Computed values

Q: What does r²SCAN+rVV10 give for Ru_4 cluster on 1L-WSe2 (lowest-energy isomer identified, without surface reaction) (remark: this method missed its lab check; rests on an intact structure that is metastable against reacting with the surface)?
A: The energy to split into adsorbed clusters of 2 and 2 atoms is 3.58 eV.